First-principles data

NbN(100) (Fm-3m)/Cs2ZrCl6(100) (Fm-3m) by r2SCAN+rVV10 -> shortest interatomic distance across the interface 2.71 Å, interface dipole potential step ΔV 0.656 eV
TiN(100) (Fm-3m)/BaZnO2(01-12) (P3_121) by r2SCAN+rVV10 -> shortest interatomic distance across the interface 1.82 Å, interface dipole potential step ΔV 0.322 eV
Pt(111) (Fm-3m)/Rb2Te(111) (Fm-3m), fit 2 by r2SCAN+rVV10 -> shortest interatomic distance across the interface 2.59 Å, interface dipole potential step ΔV 4.47 eV
Pt(110) (Fm-3m)/Bi2S3(100) (Pnma) by r2SCAN+rVV10 -> shortest interatomic distance across the interface 2.24 Å, interface dipole potential step ΔV 0.993 eV
Co2FeSi(110) (Fm-3m)/Cu3VS4(110) (P-43m) by r2SCAN+rVV10 -> shortest interatomic distance across the interface 2.26 Å, interface dipole potential step ΔV 0.954 eV
GaO2H(100) (Pnma)/SiO2(10-11) (P3_221), fit 2 by r2SCAN+rVV10 -> shortest interatomic distance across the interface 1.66 Å
Fm-3m Rh(110) on I41/amd HfSiO4(101) by r2SCAN+rVV10 -> shortest interatomic distance across the interface 2.11 Å, interface dipole potential step ΔV 0.892 eV
Im-3m W(100) on Fd-3m Gd2Ti2O7(100) by r2SCAN+rVV10 -> shortest interatomic distance across the interface 1.89 Å, interface dipole potential step ΔV -0.739 eV
TiC(100) (Fm-3m)/GeO2(100) (P4_2/mnm) by r2SCAN+rVV10 -> shortest interatomic distance across the interface 1.93 Å, interface dipole potential step ΔV -2.28 eV
NdAlO3(01-12) (R-3c)/Ta3N5(110) (Cmcm) by r2SCAN+rVV10 -> shortest interatomic distance across the interface 1.94 Å
CuTe(001) (Pmmn)/Al2O3(0001) (R-3c) by r2SCAN+rVV10 -> shortest interatomic distance across the interface 2.92 Å, interface dipole potential step ΔV -0.910 eV
ThN(100) (Fm-3m)/Ag3PO4(100) (P-43n) by r2SCAN+rVV10 -> shortest interatomic distance across the interface 2.22 Å, interface dipole potential step ΔV -2.69 eV
PtGe(001) (Pnma)/In6S7(100) (P2_1/m) by r2SCAN+rVV10 -> shortest interatomic distance across the interface 2.23 Å, interface dipole potential step ΔV 0.239 eV
P4/mmm MnAl(001) on Fd-3m ZnAl2O4(110), fit 2 by r2SCAN+rVV10 -> shortest interatomic distance across the interface 2.04 Å, interface dipole potential step ΔV -0.608 eV
Cu(110) (Fm-3m)/CsBr(110) (Pm-3m) by r2SCAN+rVV10 -> shortest interatomic distance across the interface 2.63 Å, interface dipole potential step ΔV 1.95 eV
Au(110) (Fm-3m)/KHoS2(10-14) (R-3m) by r2SCAN+rVV10 -> shortest interatomic distance across the interface 2.44 Å, interface dipole potential step ΔV 1.76 eV
Fd-3m C(111) on P42/mnm FeGa3(111), fit 2 by r2SCAN+rVV10 -> shortest interatomic distance across the interface 1.94 Å
MoGe2(100) (Pnma)/La2SiO5(010) (P2_1/c) by r2SCAN+rVV10 -> shortest interatomic distance across the interface 1.92 Å, interface dipole potential step ΔV 1.39 eV
TiN(100) (Fm-3m)/ThCl4(001) (I4_1/amd) by r2SCAN+rVV10 -> shortest interatomic distance across the interface 2.35 Å, interface dipole potential step ΔV -1.08 eV
R-3m B13C2(01-12) on P21/c Sr2B2O5(100) by r2SCAN+rVV10 -> shortest interatomic distance across the interface 1.48 Å, interface dipole potential step ΔV 3.30 eV
MoSi2(110) (I4/mmm)/NiSb(0001) (P6_3/mmc) by r2SCAN+rVV10 -> shortest interatomic distance across the interface 2.21 Å, contact potential difference V_CPD -0.462 eV
P-6m2 WC(10-11) on P-3m1 MgO2H2(0001) by r2SCAN+rVV10 -> shortest interatomic distance across the interface 1.97 Å, interface dipole potential step ΔV 3.43 eV
PdSi(111) (Pnma)/YOF(0001) (R-3m) by r2SCAN+rVV10 -> shortest interatomic distance across the interface 1.80 Å, interface dipole potential step ΔV 0.766 eV
Ta5Si3(110) (I4/mcm)/InAs(110) (F-43m) by r2SCAN+rVV10 -> shortest interatomic distance across the interface 2.56 Å, interface dipole potential step ΔV -0.258 eV